Simulation summary

Within PBEsol, MoWB8 (Pmmm) (1 + 1 superlattice) is found to have an average distance d<sub>avg</sub> from Mo to the 12 nearest atoms of 2.271 angstrom.